Computed values

* monoclinic HfZrO$_4$ [P2$_1$/c]: PET-OMAD-S (machine-learned potential) energy relative to the Pban structure 31.16 meV/atom